First-principles data

| Compound | System | Method | Mean length of the Co–O bonds to the ligand's carboxyl donors [Å] | Mean bond length from Co to the ligand's alcohol OH [Å] | Average Co–OH₂ bond length [Å] | Number of H-bonds donated by the solute to the outer waters | nHB accepted from outer-shell waters |
|---|---|---|---|---|---|---|---|
| aqueous [Co(C2H3O3)(H2O)4]⁺ | octahedral, quartet, ligand bound by 1 alcohol OH and 1 carboxyl O, protonated at coordinated alcohol O; ligand, in any protonation state: glycolate | B3LYP-D4/C-PCM with 12 explicit outer waters | 2.090 | 2.139 | 2.138 | 9 | 5 |